Computed values

Task: estimate the transition-state theory on r2SCAN+rVV10 result for the reaction Si-CH3 + CH3OH → Si-OCH3 + CH4 of one molecule with one Si-CH3 bond in hydrogenated amorphous silicon carbonitride (SiCN:H) with 39% H (modelled as Si36N22C28H54) (at one 1.87 Å bond picked as typical, with the attacked Si bonded to 1 N and 3 C, and the leaving C to 3 H and 1 Si at angles of 111°, 111° and 112° to the bond) (remark: not checked against measurements; the glass is a bond-switching model; no tunnelling or back reaction).
Answer: log10 prefactor (s⁻¹, incl. ZPE term, 25 °C) 15.0, base-10 logarithm of the unimolecular rate constant in s⁻¹ for reaction of the pre-reactive complex at 400 °C -4.3, log₁₀ of the pseudo-first-order rate constant per bond in s⁻¹, in equilibrium with gas at 1 bar and 400 °C -8.6, log10 prefactor (s⁻¹, incl. ZPE term, 400 °C) 13.7, base-10 logarithm of the unimolecular rate constant in s⁻¹ for reaction of the pre-reactive complex at 900 °C 3.0 and log₁₀ of the pseudo-first-order rate constant per bond in s⁻¹, in equilibrium with gas at 1 bar and 900 °C -2.8

Task: estimate the transition-state theory on r2SCAN+rVV10 result for the reaction Si-CH3 + HF → Si-F + CH4 of one molecule with one Si-CH3 bond in porous organosilicate glass (SiCOH) with a CH3:Si ratio of 2:3 (Si27C18O45H54 model) (at a typical Si–C linkage of 1.83 Å, target Si bonded to 3 O and 1 C, leaving C to 3 H and 1 Si, with Si–C–X angles of 110°, 110° and 112°) (remark: not checked against measurements; the glass is a bond-switching model; no tunnelling or back reaction).
Answer: log10 prefactor (s⁻¹, incl. ZPE term, 25 °C) 13.6, base-10 logarithm of the unimolecular rate constant in s⁻¹ for reaction of the pre-reactive complex at 400 °C -1.2, log₁₀ of the pseudo-first-order rate constant per bond in s⁻¹, in equilibrium with gas at 1 bar and 400 °C -4.9, log10 prefactor (s⁻¹, incl. ZPE term, 400 °C) 12.7, base-10 logarithm of the unimolecular rate constant in s⁻¹ for reaction of the pre-reactive complex at 900 °C 4.4 and log₁₀ of the pseudo-first-order rate constant per bond in s⁻¹, in equilibrium with gas at 1 bar and 900 °C -0.4

Task: estimate the transition-state theory on r2SCAN+rVV10 result for the reaction Si-O + HF → Si-F + H-O of one molecule with one Si-O bond in Si28B6P4O75 model of BPSG with three B and two P for every 14 Si (representative scissile bond of 1.61 Å, attacked Si center 4-fold coordinated by O, departing O 2-fold by Si with a bond angle of 137°) (remark: not checked against measurements; the glass is a bond-switching model; the highest of 2 saddles; rough, as the saddle's unstable mode wasn't resolved; no tunnelling or back reaction).
Answer: log10 prefactor (s⁻¹, incl. ZPE term, 25 °C) 11.6, base-10 logarithm of the unimolecular rate constant in s⁻¹ for reaction of the pre-reactive complex at 400 °C 3.2, log₁₀ of the pseudo-first-order rate constant per bond in s⁻¹, in equilibrium with gas at 1 bar and 400 °C -1.6, log10 prefactor (s⁻¹, incl. ZPE term, 400 °C) 11.7, base-10 logarithm of the unimolecular rate constant in s⁻¹ for reaction of the pre-reactive complex at 900 °C 6.8 and log₁₀ of the pseudo-first-order rate constant per bond in s⁻¹, in equilibrium with gas at 1 bar and 900 °C 1.4